Computed values

crystal  system  method  remark  result
an O vacancy with added F near the interface of orthorhombic Hf0.5Zr0.5O2(100) on amorphous SiO2  5.9 Å into the orthorhombic Hf0.5Zr0.5O2 from interface 1  HSE06  one site in one model; this method missed its lab check  isotropic Zr-91 hyperfine coupling of the atom with the most spin (charge state 0) 41.9 MHz
O vacancy in the interfacial region of orthorhombic Hf₀.₅Zr₀.₅O₂(100) on amorphous Al₂O₃  3.3 Å into the orthorhombic Hf0.5Zr0.5O2 from interface 1, at a site bonded to 1 Hf + 2 Zr  HSE06  one site in one model; this method missed its lab check  isotropic Zr-91 hyperfine coupling of the atom with the most spin (charge state +1) -120.0 MHz
near-interface V_O in a ZrO₂/SiO₂/Si(001) heterostructure  0.8 Å into the amorphous SiO2 from interface 3, the second interface of SiO2 with ZrO2, at a site bonded to 1 Si + 2 Zr  HSE06  one site in one model; this method missed its lab check  isotropic Zr-91 hyperfine coupling of the atom with the most spin (charge state +1) -176.4 MHz